r²SCAN+rVV10 gives a free-standing ZrO2 slab (parent phase: monoclinic P21/c, orientation: (-111), cation layers: 6) (bare, doped with 1 N for O and 1 F for O per 44 Å² cell, dopants in the outermost cation layer) (remark: not checked against measurements) a N incorporation energy from HF and NH3 with H2O formed of 0.957 eV per N and a doping-induced change in the vacuum level difference (dopant-side surface minus opposite surface) of -0.31 eV.
one-shot HSE06 on r²SCAN+rVV10 orbitals and geometries predicts that an unsupported 6-cation-layer Hf0.5Zr0.5O2 (101) slab cleaved from the tetragonal P42/nmc phase (indexed on a 3.6 × 3.6 × 5.2 Å cell, Hf and Zr in alternate planes, with 2 H2O taken up on each face, doped with 2 N for O and 1 O vacancy per 45 Å² cell, dopants in the second cation layer at the face with the higher vacuum level before doping) (remark: not checked against measurements; includes a lasting rearrangement of the host) has a N dopant formation energy with NH3 as the source and H2O as the sink of 2.400 eV per N.
LDA on r²SCAN+rVV10 geometries predicts that a free-standing (001) film of 6 cation layers cut from monoclinic (P21/c) HfO2 (2×1 cell, bare, doped with 1 N for O and 1 F for O per 53 Å² cell, dopants in the second cation layer) (remark: not checked against measurements) has a N incorporation energy from HF and NH3 with H2O formed of 1.831 eV per N and a doping-induced change in the vacuum level difference (dopant-side surface minus opposite surface) of -0.39 eV.